Q: What does r2SCAN give for the (110) surface of PbS (lead(II) sulfide) in Fm-3m (16.9 Å thick slab, stepped cut, 5.98 × 8.45 Å surface cell) (remark: may depend on the slab's thickness; on a k-mesh that may miss the band edges)?
A: The calculated slab band gap including surface states is 1.05 eV.

Q: What does r2SCAN give for the recoil ejection of SiCl3 from the surface of (2×1)-reconstructed Si0.5Ge0.5(100) surface with one H bonded to each dimer atom and 4.9 HCl per nm² added afterward (1.22 nm² cell, 0 K, initial velocity along the outward normal given to the whole SiCl3 unit, which is anchored by 1 Si-Ge bond and whose Si sits 1.18 Å below the top atom) (remark: on a coarse k-mesh that may miss the band edges)?
A: The calculated E_g (slab, before recoil) is 1.89 eV.

Q: What does r2SCAN give for the recoil ejection of SiH from the surface of Si(111), with one H on each top Si atom, then modified (added H: 1.7 per nm²) (entire SiH fragment knocked perpendicularly away from the surface, initially held by 3 Si–Si bonds with its Si atom 1.50 Å lower than the highest atom, lateral cell area 1.15 nm², 0 K) (remark: on a coarse k-mesh that may miss the band edges)?
A: The calculated E_g (slab, before recoil) is 1.52 eV.

Task: estimate the r2SCAN result for the recoil ejection of H from the surface of β-Si3N4(0001) with 6.0 Si-H and 6.0 NH per nm² (1.50 nm² slab at 0 K, outermost H launched along the outward normal, 1 bond to substrate Si) (remark: on a coarse k-mesh that may miss the band edges).
Answer: calculated E_g (slab, before recoil) 4.60 eV

Q: What does r2SCAN give for the recoil ejection of H from the surface of rearranged form of α-cristobalite SiO2(101) with NH2 (1.63 nm² slab at 0 K, outermost H launched along the outward normal, 1 bond to substrate N) (remark: on a coarse k-mesh that may miss the band edges)?
A: The calculated E_g (slab, before recoil) is 5.65 eV.

Q: What does r2SCAN give for the (100) surface of C (carbon) in Fd-3m (slab thickness 19.6 Å, interlayer spacing at the cut 0.89 Å, surface reconstruction in a 2.52 × 5.03 Å² cell) (remark: on a k-mesh that may miss the band edges)?
A: The calculated slab band gap including surface states is 1.51 eV.

Q: What does r2SCAN give for the (100) surface of MgAl2O4 (magnesium aluminate) in Fd-3m (spinel structure, 16.2 Å slab, relaxed in the 1×1 cell, a corrugated cut whose sides interlock by 0.22 Å, with O outermost on both sides) (remark: the slab may have begun to change phase, so it may depend on the thickness; on a k-mesh that may miss the band edges)?
A: The calculated slab band gap including surface states is 4.29 eV.

Task: estimate the r2SCAN result for the recoil ejection of O from the surface of monolayer of MoS2, then modified (added O: 0.7 per nm²) (1.40 nm² slab at 0 K, outermost O launched along the outward normal, 1 bond to substrate S) (remark: on a coarse k-mesh that may miss the band edges).
Answer: calculated E_g (slab, before recoil) 2.13 eV

Task: estimate the r2SCAN result for cleavage along a (111) plane decorated with H interstitials in Ge (germanium) in Fd-3m (H on the relaxed fracture surface, cleaved across a 2.46 Å interplanar gap, 14.31 H atoms/nm² in the plane (2 per primitive planar cell), neutral supercell) (remark: on a k-mesh that may miss the band edges).
Answer: calculated slab band gap including surface states 0.58 eV

Q: What does r2SCAN give for (10-10) cleavage through a layer of substitutional Sc on Al sites in AlN (aluminum nitride) in P63mc (WZ structure, 1 Sc per 4 primitive 2D cells (1.62 per nm²), cell charge q = 0, cut where the layer spacing is 1.79 Å, Al and N outermost on each face, Sc on the cleaved face after relaxation) (remark: may depend on the slab's thickness; on a k-mesh that may miss the band edges)?
A: The calculated slab band gap including surface states is 2.95 eV.

Task: estimate the r2SCAN result for the (110) surface of GaSb (gallium antimonide) in F-43m (optimized 1×1 slab, 19.5 Å thick, cut between layers with spacing d = 2.17 Å, Ga + Sb termination at both top and bottom) (remark: on a k-mesh that may miss the band edges).
Answer: calculated slab band gap including surface states 0.68 eV